First-principles data

| Crystal | System | Theory | Remark | Vertical level above valence band of Al0.25Ga0.75N (charge 0 to -1) [eV] | Relaxation energy after the vertical transition (charge 0 to -1) [eV] | Vertical level above valence band of Al0.25Ga0.75N (charge -1 to 0) [eV] | Relaxation energy after the vertical transition (charge -1 to 0) [eV] | Mass-weighted displacement ΔQ between the charge states (0/-1) [amu^½ Å] |
|---|---|---|---|---|---|---|---|---|
| interstitial H in the near-interface region of the Al2O3/Al0.25Ga0.75N(0001) system | 5.0 Å into the Al0.25Ga0.75N from interface 2, the N face, (000-1), of Al0.25Ga0.75N against Al2O3, bonded to 1 Ga + 1 N at charge +1, bonded to 1 Al + 2 Ga at charge -1 | HSE06 hybrid DFT | one site in one model; a metastable level; this method missed its lab check | 3.28 | 1.23 | 1.04 | 1.01 | 2.1 |